Calculated properties

Q: What does r2SCAN meta-GGA give for BaZn$_{2}$AlSn (space group I4mm, no. 107)?
A: The ρ(300 K) is 27.0 μΩ-cm.